paired Y_Hf and V_O at the 180° DW on (100) in o-Hf₀.₅Zr₀.₅O₂ (Pca2_1), with the tetragonal pattern reversed and the polar layers in register, cations ordered in planes that alternate along c, charge +1, defect at (0, 0, 0) and (0.25, -0.25, -0.25) of the non-polar parent's cell, 3-fold O site, one defect per 51 Å² of wall, wall moving with oxygen crossing the cation plane; HSE06 on r2SCAN+rVV10 geometries (remark: not checked against measurements); clean-wall barrier for an equal wall area 0.106 eV
O in place of N at the 180° domain wall on (11-20) in wurtzite AlN, the armchair inversion boundary, charge +1, one defect per 107 Å² of wall, wall moving held flat; r2SCAN+rVV10 (remark: not checked against measurements); clean-wall barrier for an equal wall area 2.042 eV
Sc_Al–V_N pair at the 180° (101̄0) DW in wurtzite-phase AlN, zigzag IDB* wall, defect with q = +1 at (0.333, 0.667, 0) + (0.333, 0.667, -0.5) (non-polar parent cell, fractional), A_wall = 93 Å² per defect, flat-wall switching path; PBEsol on r2SCAN+rVV10 geometries (remark: not checked against measurements); clean-wall barrier for an equal wall area 2.868 eV
paired La_Zr and V_O at the 180° DW on (100) in o-ZrO₂ (Pca2_1), with the tetragonal pattern reversed and the polar layers in register, charge +1, defect at (0, 0, 0) and (0.25, -0.25, 0.25) of the non-polar parent's cell, 3-fold O site, one defect per 51 Å² of wall, wall moving with oxygen crossing the cation plane; r2SCAN+rVV10 (remark: not checked against measurements); clean-wall barrier for an equal wall area 0.077 eV
N-for-O substitution at the (110)-plane 180° ferroelectric domain wall in o-phase (Pca2_1) HfO₂, with the tetragonal pattern reversed and the polar layers in register, charge -1, defect at (0.25, 0.75, 0.25) of the non-polar parent's cell, 3-fold O site, one defect per 73 Å² of wall, wall moving with oxygen crossing the cation plane; LDA on r2SCAN+rVV10 geometries (remark: not checked against measurements; depends on the cell's width); clean-wall barrier for an equal wall area 0.271 eV
O vacancy at the 180° domain wall on (100) in polar orthorhombic (Pca2₁) HfO₂, with the tetragonal pattern reversed and the polar layers in register, charge +2, defect at (0.25, 0.75, 0.25) of the non-polar parent's cell, 3-fold O site, one defect per 51 Å² of wall, wall moving with oxygen crossing the cation plane; r2SCAN on r2SCAN+rVV10 geometries (remark: not checked against measurements); clean-wall barrier for an equal wall area 0.090 eV
lead vacancy point defect sitting on the 180° wall between ferroelectric domains, wall plane (100), in the tetragonal phase of PbTiO₃, film lattice parameters a and b pinned to SrTiO₃, defect charge -2, on site (0, 0, 0) of the non-polar prototype cell, one defect in every 65 Å² of wall plane, wall held planar throughout its motion; r2SCAN on r2SCAN+rVV10 geometries (remark: not checked against measurements); clean-wall barrier for an equal wall area 0.331 eV
Gd-for-Hf substitution at the (010)-plane 180° ferroelectric domain wall in o-phase (Pca2_1) HfO₂, defect of charge -1 at (0, 0, 0) in paraelectric parent coordinates, one per 53 Å² of Pbca-like wall, tetragonal pattern inverted, polar layers unshifted, oxygen traversing the cation plane as the wall advances; r2SCAN+rVV10 (remark: not checked against measurements); clean-wall barrier for an equal wall area 0.826 eV
wurtzite AlN with a nitrogen vacancy at a 180° domain wall on the (213̄0) plane, wall: IDB*, kink spacing: 2½ cells, step: motion of these kinks, biaxial strain normal to polar axis: -2%, defect charge: +1, wall area per defect: 81 Å²; r2SCAN on r2SCAN+rVV10 geometries (remark: not checked against measurements); clean-wall barrier for an equal wall area 1.248 eV
La_Hf defect at the head-to-tail 90° (011) domain wall in Pca21 HfO₂, twin law (a,c,b) exchanging the b and c axes, defect in the -1 charge state at (0.5, 0.5, 0) of the nonpolar parent structure, one every 74 Å² of wall, wall migration path keeping each O in its own cation tetrahedron; HSE06 on r2SCAN+rVV10 geometries (remark: not checked against measurements); clean-wall barrier for an equal wall area 0.060 eV
Nd in place of Hf at the 180° domain wall on (010) in polar orthorhombic (Pca21) Hf0.5Zr0.5O2, with the tetragonal pattern reversed and the polar layers in register, which is locally Pbca, cations ordered in planes that alternate along c, charge -1, defect at (0, 0, 0) of the non-polar parent's cell, one defect per 53 Å² of wall, wall moving with oxygen crossing the cation plane; r2SCAN+rVV10 (remark: not checked against measurements); clean-wall barrier for an equal wall area 0.743 eV
strontium substituting for aluminum at the 180-degree domain wall on (101̄0) in wurtzite AlN, IDB* boundary (zigzag), defect carrying charge -1, sheet density of one defect per 93 Å², wall translated with a flat profile; HSE06 on r2SCAN+rVV10 geometries (remark: not checked against measurements); clean-wall barrier for an equal wall area 3.071 eV
vacancy of O at the 180° domain wall on (11-20) in R3c LiNbO3, Y-wall geometry, charge state +2, defect at (0.875, 0.25, 0.625) in the paraelectric parent's rhombohedral setting, one defect per 82 Å² of wall area; r2SCAN on r2SCAN+rVV10 geometries (remark: not checked against measurements); clean-wall barrier for an equal wall area 0.214 eV
Al-for-Zr substitution at the (010)-plane 180° ferroelectric domain wall in o-phase (Pca2_1) ZrO₂, defect of charge -1 at (0, 0, 0) in paraelectric parent coordinates, one per 54 Å² of Pbca-like wall, tetragonal pattern inverted, polar layers unshifted, oxygen traversing the cation plane as the wall advances; HSE06 on r2SCAN+rVV10 geometries (remark: not checked against measurements); clean-wall barrier for an equal wall area 0.768 eV
paired La_Hf and V_O at the 180° DW on (100) in o-Hf₀.₅Zr₀.₅O₂ (Pca2_1), with the tetragonal pattern reversed and the polar layers in register, cations ordered in planes that alternate along c, charge +1, defect at (0, 0, 0) and (0.25, -0.25, 0.25) of the non-polar parent's cell, 3-fold O site, one defect per 51 Å² of wall, wall moving with oxygen crossing the cation plane; HSE06 on r2SCAN+rVV10 geometries (remark: not checked against measurements); clean-wall barrier for an equal wall area 0.106 eV
lithium substituting for zinc at the 180-degree domain wall on (112̄0) in wurtzite ZnO, armchair polarity-inversion boundary, defect charge -1, one per 116 Å² of interface, migration without kinks or bulging; r2SCAN on r2SCAN+rVV10 geometries (remark: not checked against measurements); clean-wall barrier for an equal wall area 0.966 eV